Calculated properties

1. (0001) surface of GaN, hydrogen-terminated away from the reaction site, reaction Zn(C2H5)2(g) + NH2* → NH(ZnC2H5)* + C2H6(g) (exchange with a surface group; the two bonds swap partners) at a surface Ga atom, H on 3 of every 4 surface atoms, including a neighbouring Ga, 1.05 nm² slab cell: r2SCAN+rVV10 (remark: the saddle covers only a later part of the step; the surface rearranged as it relaxed) net Bader charge of the reacting N atom at the saddle point -1.40 e, net Bader charge of the reacting H atom at the saddle point 0.32 e, net Bader charge of the reacting Zn atom at the saddle point 0.91 e, net Bader charge of the reacting C atom at the saddle point -0.41 e